Simulation summary

crystal	space group	system	theory	density of states within about 0.2 eV of the Fermi energy [states/eV per atom]
RuIrCu	P4/nmm	(110) surface, 7.6 Å film	DFT-r2SCAN	0.914
TiMoAlC	P63mc	(11-20) surface, 6.0 Å film	HISS	0.252